Simulation summary

The band of the antisymmetric C-H stretch of CH3 bonded to Si (6 modes per cell) at the reacting site before the step O-SiMe3* + SiH(NMe2)3 → O-SiH(NMe2)2* + SiMe3(NMe2) (earlier: SiMe3(NMe2) binds at O-H and loses NMe2 as HNMe2) on hydroxylated α-cristobalite SiO2(101) (single silanols, 4.9 OH/nm²) (1.6 nm² cell) was studied in PBEsol (remark: not checked against measurements; rough, from few k-points), where its infrared intensity (per cell, summed over both in-plane directions) equals 15 km/mol.